| compound | system | method | remark | result |
|---|---|---|---|---|
| formation of [ZrF4(H2O)4] and H2O from [ZrF3(OH)(H2O)4] and HF in aqueous solution | - | PBE0-D3(BJ)/SMD//B3LYP-D4 with 12 explicit outer waters | not checked against measurements, and ωB97M-V/SMD's mean absolute error on binding constants is 1.8 log units | log K at 25 °C 8.1 |
| formation of [Hf(C2H2O3)(OH)2(H2O)3] and H2O from [Hf(OH)4(H2O)2] and C2H4O3 in aqueous solution | ligand, in any protonation state: glycolate | ωB97M-V/SMD//B3LYP-D4 with 12 explicit outer waters | not checked against measurements, and ωB97M-V/SMD's mean absolute error on binding constants is 1.8 log units | log K at 25 °C 8.6; ΔrG° at 25 °C -48.8 kJ mol⁻¹ |
| [WO2(OH)2(H2O)2](aq) + C2H6O2 ⇌ [WO2(C2H5O2)(OH)(H2O)](aq) + 2 H2O | ligand, in any protonation state: ethylene glycol | LC-ωPBE-D3(BJ)/SMD//B3LYP-D4 with no outer waters | not checked against measurements, and ωB97M-V/SMD's mean absolute error on binding constants is 8.1 log units | log K at 25 °C 3.8 |
| ligand substitution [Zr(OH)2(H2O)6]²⁺ + C5H8O2 ⇄ [Zr(C5H7O2)(OH)(H2O)4]²⁺ + 3 H2O in aqueous medium | ligand, in any protonation state: acetylacetonate | PBE0-D3(BJ)/SMD//B3LYP-D4 with 12 explicit outer waters | not checked against measurements, and ωB97M-V/SMD's mean absolute error on binding constants is 1.8 log units | log K at 25 °C 10.7 |